At the DFT (r2SCAN) level, Sr2ClF3 in Pn-3m (remark: doubtful: it includes the strain energy of another functional's geometry) shows an energy of mixing from SrF2 and SrCl2 in the Fm-3m structure of 209.6 meV/atom.